DFT results

NbS (P3m1), Co substituting for Nb, 1 in 18 by r2SCAN => cell parameter a 3.292 angstrom, unit-cell parameter c 3.322 angstrom, ⟨d⟩ from the doped site to its 6 NNs 2.513 angstrom, change in average atomic volume -0.265 %